Crystal	Space group	System	Method	Result
1T-GeTe2	P-3m1	-	r2SCAN+D4	net magnetization 0.00 μB/atom
Ac2Ru	I4/mcm	(100) surface	DFT (PBE)	E_surf 0.25 J/m²